{"formula": "bare Mo(110) surface", "case": "reaction HfCl4 → HfCl3* + Cl* at a full inhibitor layer of 3-hexyne (bound by hexyne → C6H9* + ½ H2; 3.3 per nm²), less one molecule per cell,, 1.54 nm² supercell", "xc": "rev-vdW-DF2//r2SCAN+rVV10", "remark": "not checked against measurements; the top may be a constrained point on the way into the layer", "transition-state energy relative to the separated reactants [eV]": -0.12, "ΔE‡ shift of the TS level by the inhibitor (inhibited − uninhibited, best site on each) [eV]": 2.72}
{"formula": "a-SiO2 with a surface OH coverage of 4.1 per nm²", "case": "reaction O-[C3H9Si]* + Ru(EtCp)2 → O-Ru(EtCp)* + [C3H9Si]EtCp (Ru(EtCp)2 = bis(ethylcyclopentadienyl)ruthenium) at a full inhibitor layer of (diethylamino)trimethylsilane (bound by SiMe3(NEt2) + H* → SiC3H9* + C4H11N; 2.8 per nm²), less one molecule per cell,, 1.45 nm² supercell", "xc": "optB88-vdW//r2SCAN+rVV10", "remark": "not checked against measurements; a higher saddle may lie on the way; from a constrained structure, not a true saddle; one patch of a glass that a learned potential made; the slab has a lower form", "transition-state energy relative to the separated reactants [eV]": 2.77, "transition-state energy relative to the adsorbed state [eV]": 3.87}
{"formula": "a-HfO2 with a surface OH coverage of 6.7 per nm²", "case": "reaction O-H* + HfCp2Me2 → O-Hf(C5H5)Me2* + CpH (HfCp2Me2 = bis(cyclopentadienyl)dimethylhafnium) at a full inhibitor layer of butanethiol (bound by BuSH + OH* → C4H9S* + H2O; 3.3 per nm²), 1.19 nm² supercell", "xc": "HSE06-D3(BJ)//r2SCAN+rVV10", "remark": "not checked against measurements; a surface atom is drawn up, over an unknown barrier; an unconfirmed saddle; one patch of a glass that a learned potential made", "transition-state energy relative to the separated reactants [eV]": 2.09, "transition-state energy relative to the adsorbed state [eV]": 2.84, "ΔE‡ shift of the TS level by the inhibitor (inhibited − uninhibited, best site on each) [eV]": 2.22}
{"formula": "bare W(110) surface", "case": "reaction Hf(NMe2)4 → C8H23HfN4* + H* (by C-H scission; Hf(NMe2)4 = tetrakis(dimethylamido)hafnium) at a full inhibitor layer of trichloro(propyl)silane (bound by Si(nPr)Cl3 → SiC3H7* + 3 Cl*; 1.3 per nm²), 1.48 nm² supercell", "xc": "optB88-vdW//r2SCAN+rVV10", "remark": "not checked against measurements; the inhibitors move aside, over an unknown barrier", "transition-state energy relative to the separated reactants [eV]": -0.52, "transition-state energy relative to the adsorbed state [eV]": 0.92, "ΔE‡ shift of the TS level by the inhibitor (inhibited − uninhibited, best site on each) [eV]": 2.40, "ΔE, separated reactants → adsorbed products [eV]": -0.97}
{"formula": "bare Cu(111)", "case": "reaction Hf(NMe2)4 → Hf(NMe2)3* + NMe2* (Hf(NMe2)4 = tetrakis(dimethylamido)hafnium) at a full inhibitor layer of butyl(dimethylamino)dimethylsilane (bound by SiMe2(nBu)(NMe2) → SiC8H20N* + ½ H2; 1.3 per nm²), 1.48 nm² cell", "xc": "r2SCAN+rVV10", "remark": "not checked against measurements; an unconfirmed saddle; the inhibitors move aside, over an unknown barrier", "transition-state energy relative to the separated reactants [eV]": 0.21, "transition-state energy relative to the adsorbed state [eV]": 1.10}
{"formula": "bare Ru(0001)", "case": "reaction [C4H9S]* + HfI4 → I* + [C4H9S]HfI3 at a full inhibitor layer of butanethiol (bound by BuSH → C4H9S* + ½ H2; 5.7 per nm²), 1.57 nm² cell", "xc": "optB88-vdW//r2SCAN+rVV10", "remark": "not checked against measurements; a higher saddle may lie on the way; an inhibitor lifts off the surface, over an unknown barrier; includes a rearrangement of the surface; the top may be a constrained point on the way into the layer", "transition-state energy relative to the separated reactants [eV]": 2.12}
{"formula": "NH2/NH-terminated amorphous Si3N4 (4.3 NH2/nm², 4.3 NH/nm²)", "case": "reaction [C2F3O2]* + Hf(NMe2)4 → NMe2* + [C2F3O2]Hf(NMe2)3 (Hf(NMe2)4 = tetrakis(dimethylamido)hafnium) at a full inhibitor layer of CF3COOH (bound by CF3COOH + NH2* → C2O2F3* + NH3; 3.4 per nm²), less one molecule per cell,, 1.16 nm² supercell", "xc": "optB88-vdW//r2SCAN+rVV10", "remark": "not checked against measurements; an unconfirmed saddle; its edge-sharing tetrahedra may be unusually reactive; one patch of a glass that a learned potential made; the slab has a lower form", "transition-state energy relative to the separated reactants [eV]": 1.07, "transition-state energy relative to the adsorbed state [eV]": 2.12}
{"formula": "borosilicate glass with four B to 15 Si (modelled as Si30B8O72)", "case": "reaction B-O + H2O → B-OH + H-O of one molecule with one B-O bond, at one 1.36 Å bond picked as typical, with the attacked B bonded to 3 O, and the leaving O to 1 B and 1 Si at an angle of 125° to the bond", "xc": "PBE0-D3(BJ) on r2SCAN+rVV10 geometries", "remark": "barely checked against measurements; the glass is a bond-switching model; probably about 0.2 eV too low, to judge by coupled cluster on molecules", "ETS (vs. free gas + empty glass) [eV]": 0.72, "E_act with respect to the molecule's most favorable state next to the bond [eV]": 1.09}
{"formula": "a-TiO2 with a surface OH coverage of 4.1 per nm²", "case": "reaction O-H* + TiCl4 → O-TiCl3* + HCl, 1.46 nm² supercell", "xc": "r2SCAN+rVV10", "remark": "this method missed its lab check on barriers; a higher saddle may lie on the way; one patch of a glass that a learned potential made", "transition-state energy relative to the separated reactants [eV]": -1.08}
{"formula": "amorphous Al2O3 with 7.2 OH per nm²", "case": "reaction O-H* + RuCpEt(CO)2 → O-Ru(C5H5)(CO)2* + C2H6 (RuCpEt(CO)2 = dicarbonyl(cyclopentadienyl)(ethyl)ruthenium), 1.11 nm² cell", "xc": "r2SCAN+rVV10", "remark": "this method missed its lab check on barriers; one patch of a glass that a learned potential made; the saddle may be that of another motion; the slab has a lower form", "transition-state energy relative to the separated reactants [eV]": 0.80}
{"formula": "SiOCN (amorphous, 11 at% H, model formula Si40O40N18C10H14)", "case": "reaction Si-O + H2 → Si-H + H-O of one molecule with one Si-O bond, averaged over 3 representative bonds", "xc": "PBE0-D3(BJ) on r2SCAN+rVV10 geometries", "remark": "barely checked against measurements; the glass is a bond-switching model; probably about 0.2 eV too low, to judge by coupled cluster on molecules; at some sites the attacked bond doesn't fully break", "ETS (vs. free gas + empty glass) [eV]": 2.71, "E_act with respect to the molecule's most favorable state next to the bond [eV]": 2.75}
{"formula": "a-Ta2O5 with a surface OH coverage of 4.7 per nm²", "case": "reaction [C5H7O2]* + MoCl5 → Cl* + [C5H7O2]MoCl4* at a full inhibitor layer of acetylacetone (enol) (bound by Hacac + OH* → C5H7O2* + H2O; 3.1 per nm²), less one molecule per cell,, 1.27 nm² supercell", "xc": "rev-vdW-DF2//r2SCAN+rVV10", "remark": "not checked against measurements; one patch of a glass that a learned potential made; the slab has a lower form", "transition-state energy relative to the separated reactants [eV]": 0.18, "transition-state energy relative to the adsorbed state [eV]": 1.42}